{"formula": "Ag3O", "sg": "P63/mcm", "xc": "r²SCAN", "density [g/cm3]": 9.14, "energy above the convex hull of competing phases [meV per atom]": 189, "atomisation energy per atom [eV/atom]": 2.80, "total density of states (TDOS) at E_F [per eV per atom]": 0.40}